First-principles data

K2TlPO4 (space group Imm2, orthorhombic), (001) biaxial strain, ε = -1.5% by HLE17 (remark: doubtful) → CBM effective mass 1.23 m_e
RhSn2 (space group Fddd, orthorhombic) by DFT (PBEsol) → formation energy from the elements -0.41 eV per atom
Sr2TeBr2 (space group R-3m, rhombohedral) by r²SCAN+rVV10 → atomic volume 37.0 Å3/atom
Ba3FeSn2O9 (space group P-3m1, trigonal), at a pressure of 2.5 GPa by hybrid DFT (HSE06) → maximum site-projected spin moment 3.803 μB
KLaTi2O6 (space group Amm2, orthorhombic) by DFT (PBEsol) (remark: doubtful) → CBM effective mass 0.60 m_e
HfPd2In (space group P4/mmm), -1.5% uniaxial strain along [100] by HSEsol → theoretical energy gap 0.00 eV [experiment: unstrained HfPd2In (Heusler, Fm-3m): band gap = 0 eV (a metal, no gap)]
LiHfIrGe (space group F-43m, cubic) by hybrid DFT (HSE06) (remark: without LO-TO splitting) → highest Γ-point phonon frequency 403 cm-1
Zr3SnSi (space group Cmmm) by DFT (PBEsol) → formation energy from the elements -0.76 eV per atom